Computed values

Task: estimate the r2SCAN result for Nb2IrB2 (Immm).
Answer: closest B–B contact distance 1.82 Å, NN Ir–B separation 2.23 Å and NN Nb–B separation 2.45 Å

Task: estimate the r²SCAN+U result for Mn3O4F2 (#14).
Answer: NN Mn–O separation 1.87 Å and NN Mn–F separation 2.00 Å

Q: What does r2SCAN give for ThRu intermetallic (#63)?
A: The NN Th–Ru separation is 2.80 Å.

Task: estimate the r²SCAN+rVV10 result for Ag2AuAsSe4 (I-4).
Answer: NN As–Se separation 2.39 Å, NN Au–Se separation 2.56 Å and NN Ag–Se separation 2.61 Å